Simulation summary

Q: What does r2SCAN+rVV10 give for one Mg atom on free-standing monolayer h-BN with a six-atom hole (one ring) whose 6 rim atoms each carry one H (transition state for permeation through the layer)?
A: The shortest Mg-H distance is 2.19 Å.